Calculated properties

crystal & symmetry & case & method & remark & overall reaction energy per atom removed [eV] \\
\hline
MgCl$_{2}$ bulk phase & R-3m & etch reaction MgCl2(s) + C2H6(g) → MgCl(C2H5)(g) + HCl(g) & ωB97M-V//r2SCAN+rVV10 & only r2SCAN+rVV10 has a lab check's verdict & 5.04 \\
ScF$_{3}$(100), fivefold site & - & reaction Sc* + 3 F* + 3 HCOOH(g) → Sc vacancy + Sc(HCOO)3(g) + 3 HF(g) at a top Sc atom (originally bonded to 5 F), 1.62 nm² cell & HSE06-D3(BJ)//r2SCAN+rVV10 & r2SCAN+rVV10 missed its lab check on which materials etch; the vacancy's form may be peculiar to r2SCAN+rVV10 & 5.47 \\
β-ZrF$_{4}$ (100) surface & - & reaction Zr* + 4 F* + Sn(acac)2(g) → Zr vacancy + ZrF3(acac)(g) + SnF(acac)(g) at a top Zr atom (originally bonded to 6 F), 1.54 nm² cell & HSE06-D3(BJ)//r2SCAN+rVV10 & r2SCAN+rVV10 missed its lab check on which materials etch & 2.64 \\
bare rutile-phase SnO$_{2}$(110) slab & - & reaction Sn* + 4 HCOOH(g) → Sn vacancy holding 4 H + Sn(HCOO)4(g) at a top Sn atom (originally bonded to 5 O), 1.29 nm² cell & HSE06-D3(BJ)//r2SCAN+rVV10 & r2SCAN+rVV10 missed its lab check on which materials etch; sensitive to the slab's thickness; the last uptake includes an O atom's return to its site & -1.53 \\
(100) facet of AgCl & - & reaction Ag* + Cl* + NH3(g) → Ag vacancy + AgCl(NH3)(g) at a top Ag atom (originally bonded to 4 Cl), 1.81 nm² cell & ωB97M-V//r2SCAN+rVV10 & not checked against measurements; the whole slab distorted, so it may not be the real surface & 1.84 \\
(10$\bar{1}$4) facet of CoCl$_{2}$ & - & reaction Co* + 2 Cl* + CH4(g) → Co vacancy + CoCl(CH3)(g) + HCl(g) at a top Co atom (originally bonded to 5 Cl), 1.49 nm² cell & rev-vdW-DF2//r2SCAN+rVV10 & r2SCAN+rVV10 missed its lab check on which materials etch & 4.01 \\
AlF$_{3}$ bulk phase & R-3c & etch reaction AlF3(s) + HBr(g) → AlF2Br(g) + HF(g) & ωB97M-V//r2SCAN+rVV10 & only r2SCAN+rVV10 has a lab check's verdict & 3.47 \\
bulk ZnF2 & P42/mnm & etch reaction ZnF2(s) + CH3OH(g) → ZnF(OCH3)(g) + HF(g) & rev-vdW-DF2//r2SCAN+rVV10 & only r2SCAN+rVV10 has a lab check's verdict & 2.50 \\
amorphous-state HfOF$_{2}$ & - & reaction Hf* + 4 F* + 3 CH4(g) → Hf vacancy + HfF(CH3)3(g) + 3 HF(g) at a top Hf atom (originally bonded to 6 F), 1.39 nm² cell & HSE06-D3(BJ)//r2SCAN+rVV10 & r2SCAN+rVV10 missed its lab check on which materials etch; one site of one small amorphous model & 9.40 \\
Al$_{2}$O$_{3}$ bulk phase & R-3c & etch reaction 1/2 Al2O3(s) + 3 HCl(g) + 2 PMe3(g) → AlCl3(PMe3)2(g) + 1.5 H2O(g) & rev-vdW-DF2//r2SCAN+rVV10 & only r2SCAN+rVV10 has a lab check's verdict & -0.92 \\
(100) facet of HfF$_{4}$ & - & reaction Hf* + 4 F* + Htfac(g) → Hf vacancy + HfF3(tfac)(g) + HF(g) (tfac = trifluoroacetylacetonate) at a top Hf atom (originally bonded to 6 F), 1.52 nm² cell & rev-vdW-DF2//r2SCAN+rVV10 & r2SCAN+rVV10 missed its lab check on which materials etch & 2.63 \\
GaF$_{3}$ bulk phase & R-3c & etch reaction GaF3(s) + Hacac(g) → GaF2(acac)(g) + HF(g) & ωB97M-V//r2SCAN+rVV10 & only r2SCAN+rVV10 has a lab check's verdict & 1.64 \\